With HSE06 hybrid DFT, we obtain for a (110)-oriented film of SrTcO3 (~10 Å thick, indexed on the ordered crystal's axes, outermost O replaced by S) an ionization potential (IP) of 5.0 eV.

With r2SCAN meta-GGA, we obtain for the (100) surface of YAuO in P4/nmm (7.6 Å film) an ionization potential (IP) of 4.0 eV.

Calculations on an atomically thin sheet of SnPt3S8 in P2/m, no. 10 (3 ML) with HSE06+D3 yield an ionization potential (IP) of 6.6 eV.

With HSE06 hybrid DFT, we obtain for a (010)-oriented film of strontium metatantalate (with a thickness of about 8 Å, orientation given in the ordered crystal's own axes) an ionization potential (IP) of 7.5 eV.

With HSEsol, we obtain for an atomically thin sheet of MgMn2O8 in P-3m1, no. 164 (3 ML) an ionization potential (IP) of 9.4 eV.

With HSE03, we obtain for a Hf2CSe(11-20) slab in R3m, no. 160 (5.1-Å-thick slab) an ionization potential (IP) of 3.7 eV.

With GGA-PBEsol, we obtain for an Ag2SnS2Se(100) slab in Cmc2_1, no. 36 (18.3-Å-thick slab) an ionization potential (IP) of 5.2 eV.

Calculations on a Pb7S2Se2Te3(110) slab in P-1, no. 2 (8.5-Å-thick slab) with AM05 yield an ionization potential (IP) of 4.7 eV.

With r2SCAN meta-GGA, we obtain for a sheet of NiV2F12 in P-1 (1 layer) an ionization potential (IP) of 8.4 eV.

With HSE06 hybrid DFT, we obtain for a KFeAgF6(100) slab in C2, no. 5 (5.9-Å-thick slab) an ionization potential (IP) of 8.9 eV.

Calculations on an Y2ScAlO6(010) slab in P2_1/c, no. 14 (11.1-Å-thick slab) with vdW-DF3-opt2 yield an ionization potential (IP) of 6.3 eV.

Calculations on a Cs2ThI6(0001) slab in P-3m1, no. 164 (13.7-Å-thick slab) with GGA-PBEsol yield an ionization potential (IP) of 5.8 eV.

Calculations on an atomically thin sheet of LiTlCl4 in C2/m, no. 12 (3 ML) with optB86b-vdW yield an ionization potential (IP) of 8.2 eV.

With HSE06 hybrid DFT, we obtain for a (11-20)-oriented film of ScCuO2 (≈10 Å thick, Sc → Al substitution at the outermost Sc sites) an ionization potential (IP) of 6.0 eV.

Calculations on an ordered In0.8Al0.2P(100) slab in I-4m2, no. 119 (4.1-Å-thick slab) with r2SCAN meta-GGA yield an ionization potential (IP) of 5.6 eV.

With WC, we obtain for a Cs2TlAs(010) slab in P2_1/m, no. 11 (7.5-Å-thick slab) an ionization potential (IP) of 2.4 eV.

With r2SCAN meta-GGA, we obtain for a Rb2CaZn2S4(010) slab in C2/m, no. 12 (7.9-Å-thick slab) an ionization potential (IP) of 4.4 eV.

Calculations on an atomically thin sheet of Al3B5N5P3 in Cm, no. 8 (2 ML) with DFT-LDA (remark: doubtful) yield an ionization potential (IP) of 5.0 eV.

With GGA-PBEsol, we obtain for a CaSn2Te3(11-20) slab in P-3m1, no. 164 (11.1-Å-thick slab) an ionization potential (IP) of 4.1 eV.

Calculations on an AuAg2SiSe4(100) slab in I-42m, no. 121 (11.5-Å-thick slab) with r2SCAN meta-GGA yield an ionization potential (IP) of 5.9 eV.

Calculations on a Li3AlGa2O6(010) slab in Cm, no. 8 (13.8-Å-thick slab) with v2-sregTM yield an ionization potential (IP) of 6.0 eV.

Calculations on a Rb2CaSn2Se4(010) slab in C2/m, no. 12 (6.2-Å-thick slab) with r2SCAN meta-GGA (remark: doubtful: the cell's symmetry or starting geometry may have kept it from a lower structure) yield an ionization potential (IP) of 4.6 eV.

With GGA-PBEsol, we obtain for an α-Zr2N2S(11-20) slab (5.4-Å-thick slab) an ionization potential (IP) of 4.1 eV.

With OFR2, we obtain for a Ca2CdO3(001) slab in Immm, no. 71 (20.0-Å-thick slab) an ionization potential (IP) of 3.3 eV.